HSE06 on r²SCAN geometries gives an O atom (bonded to 3 In and 1 Ga at 1.90 to 2.36 Å) in a-InGaZnO$_4$ (cooling rate 270 K/ps) (pristine, quenched model 3) (remark: such values missed their lab check; a learned potential made the glass) a ¹⁷O QCC (C_Q) of -2.92 MHz.